{"formula": "Cu film deposited at 0.002 ML/s on the Pd(100) substrate held at 250 K", "xc": "DFT-PBE", "descent barrier [eV]": 0.503}